Calculated properties

gold (111) surface, bare before adsorption, with 27.5 × 10¹⁴ F atoms/cm² adsorbed, 0.87 nm² slab cell | r²SCAN+rVV10 (remark: a rebuilt layer, which a real surface needn't reach; this method missed its lab check on level shifts) | work function: 7.51 eV | change in work function from the unmodified surface: 2.24 eV
ruthenium (101̄0) surface, bare before adsorption, with 1.1 × 10¹⁴ Br atoms/cm² adsorbed, 0.92 nm² slab cell | r²SCAN+rVV10 (remark: r2SCAN+rVV10's magnetism here may be an artefact; this method missed its lab check on level shifts) | work function: 4.98 eV | change in work function from the unmodified surface: 0.12 eV
bare Co(0001), 0.63 nm² cell | RPBE//r²SCAN+rVV10 | work function: 4.83 eV
NbN (100) surface, bare before adsorption, with 10.3 × 10¹⁴ H atoms/cm² adsorbed, 0.78 nm² slab cell | RPBE//r²SCAN+rVV10 (remark: a rebuilt layer, which a real surface needn't reach) | work function: 3.98 eV | change in work function from the unmodified surface: 0.98 eV
RhSi (Pnma, No. 62), unsupported 1.91-nm-thick nanosheet with (001) faces, made, 24-atomic-layer slab, Si-terminated on both sides, unrelaxed spacing of 0.93 Å to the subsurface Rh layer | RPBE on rescaled r²SCAN geometries (remark: this method missed its lab check on elements' work functions) | work function: 4.63 eV
Pt₂Al₃ (P3̄m1, No. 164), unsupported 0.85-nm-thick nanosheet with (011̄2) faces, made, number of atomic layers N = 12 | RPBE on rescaled r²SCAN geometries (remark: this method missed its lab check on elements' work functions) | work function: 4.50 eV
initially bare Ir(100), after adsorbing 10.2 I per nm², 1.18 nm² cell | RPBE//r²SCAN+rVV10 (remark: a rebuilt layer, which a real surface needn't reach; r2SCAN+rVV10 missed its lab check on level shifts) | work function: 5.66 eV | change in work function from the unmodified surface: 0.26 eV
Al₃Ti (I4/mmm, No. 139), freestanding [110]-oriented nanowire, 1.33 nm in diameter,, D0₂₂ structure, 48 atoms per repeat, Al₃₆Ti₁₂ | PBEsol on rescaled r²SCAN geometries (remark: this method missed its lab check on elements' work functions) | work function: 4.08 eV
AuAl2 (Fm-3m), free-standing 0.57 nm diameter [110] nanowire, 6 atoms per repeat, as Al4Au2 | RPBE on rescaled r²SCAN geometries (remark: this method missed its lab check on elements' work functions; partly reconstructed from the ideal cut; counted from a Fermi level inside its gap; run without spin, though it may be magnetic) | work function: 4.28 eV
TiSi₂(C54)(001), rearranged from the bare surface, at 11.5 adsorbed N per nm², 1.57 nm² slab cell | RPBE//r²SCAN+rVV10 (remark: a rebuilt layer, which a real surface needn't reach) | work function: 4.33 eV | change in work function from the unmodified surface: 0.04 eV
TaSi2 (P6222), free-standing 1.75 nm thick (0001) film, 8 atomic layers | PBEsol on rescaled r²SCAN geometries (remark: this method missed its lab check on elements' work functions) | work function: 4.28 eV
TiSi (Pnma), free-standing 2.93 nm thick (100) film, 36 atomic layers, both faces Ti-terminated and cut 0.86 Å above the next Si layer | r²SCAN (remark: this method missed its lab check on elements' work functions) | work function: 2.87 eV
TaC (Fm-3m), free-standing 1.79 nm thick (100) film, 8 atomic layers | RPBE on rescaled r²SCAN geometries (remark: this method missed its lab check on elements' work functions) | work function: 3.49 eV
tantalum (110) surface, bare before adsorption, with 9.8 × 10¹⁴ O atoms/cm² adsorbed, 0.92 nm² slab cell | r²SCAN+rVV10 (remark: this method missed its lab check on level shifts) | work function: 4.75 eV | change in work function from the unmodified surface: -0.20 eV
CoSi (P2₁3, No. 198), unsupported 0.76-nm-thick nanosheet with (111) faces, made, 12 atomic layers, inequivalent faces, top face Co-terminated and cut 0.71 Å above the next Si layer, with an ordered O overlayer of 3 atoms/nm² on the top face | r²SCAN (remark: this method missed its lab check on elements' work functions; magnetic here, unlike the bulk, perhaps spuriously) | work function (mean of the top and bottom faces): 4.95 eV
CuAl2 (I4/mcm), free-standing 0.75 nm thick (101) film, 12 atomic layers, both faces Al-terminated and cut 0.34 Å above the next Cu layer, with 4.3 O atoms/nm² adsorbed in an ordered layer on the top face | RPBE on rescaled r²SCAN geometries (remark: this method missed its lab check on elements' work functions) | work function (mean of the top and bottom faces): 4.33 eV
IrSi (Pnma), free-standing 0.83 nm thick (101) film, 12 atomic layers, both faces Ir-terminated and cut 0.21 Å above the next Si layer | PBEsol on rescaled r²SCAN geometries (remark: this method missed its lab check on elements' work functions) | work function: 4.72 eV